vacuum-separated HfO2 (011) slab containing 8 cation planes and constructed from the non-centrosymmetric orthorhombic structure (space group Pca2_1), polar axis c, at +3% biaxial strain, with 1 × (OH⁻ added on the positive face and H⁺ added on the negative face) per 39 Å² cell; r2SCAN+rVV10 (remark: not checked against measurements); avg. O bond length (O CN = 2, positive polar face): 1.99 Å; average Bader charge of 2-fold coordinated O on the positive polar surface: -1.25 e; avg. O bond length (O CN = 3, positive polar face): 2.12 Å; average Bader charge of 3-fold coordinated O on the positive polar surface: -1.30 e; average M–OH bond length for OH attached to 1 metal center at the P+ surface: 1.93 Å; average QTAIM charge of OH with 1 cation neighbor at the surface with positive polarization charge: -0.63 e
a free-standing (-101) film of 8 cation layers cut from monoclinic (P21/c) Hf0.5Zr0.5O2, Hf and Zr in alternate planes, bare; r2SCAN+rVV10 (remark: not checked against measurements); avg. bond length of surface O (CN = 2): 2.00 Å; mean Bader charge of 2-coordinate oxygen at the surface: -1.29 e; avg. bond length of surface O (CN = 3): 2.10 Å; mean Bader charge of 3-coordinate oxygen at the surface: -1.30 e
a free-standing (001) film of 4 cation layers cut from polar orthorhombic (Pca21) ZrO2, polar axis c, bare, faces named by its polarization as cut; r2SCAN+rVV10 (remark: not checked against measurements; the film left that phase as it relaxed, and what it became depends on the search); ⟨M–O⟩ bond length of 2-coordinated O at the negative polar (P⁻) termination: 2.04 Å; average Bader charge of O bonded to 2 cations at the negative polar face: -1.28 e; ⟨M–O⟩ bond length of 3-coordinated O at the negative polar (P⁻) termination: 2.07 Å; average Bader charge of O bonded to 3 cations at the negative polar face: -1.30 e; ⟨M–O⟩ bond length of 4-coordinated O at the negative polar (P⁻) termination: 2.26 Å; average Bader charge of O bonded to 4 cations at the negative polar face: -1.37 e